DFT results

With PBEsol, we obtain for Ru self-diffusion along the coincidence interface of Ru(0001) with Ti-terminated TiN(111) (matched at 16:13 surface cells, rotated by 13.9°, TiN strained by 0.3% and 0.3%) (remark: the same calculation in r2SCAN missed its lab check; an idealized interface) a formation energy of a Ru vacancy, E_f^vac of 1.83 eV and a self-interstitial formation energy in Ru of 4.46 eV.